aqueous [Fe(C2H4NO2)2(H2O)2] (octahedral, quintet, ligand bound by 2 amine N and 2 carboxyl O; ligand, in any protonation state: glycinate) was studied in ωB97M-V/SMD//B3LYP-D4 with no outer waters, where its minimum Wiberg bond order between Fe and a carboxyl O of the ligand equals 0.18, its greatest Wiberg BO of any Fe–O(carboxy) bond equals 0.20, its lowest Wiberg bond order from Fe to the ligand's amine N equals 0.18, its maximum Wiberg bond index between Fe and ligand amine N equals 0.19 and its Fe–O(water) Wiberg bond order equals 0.13.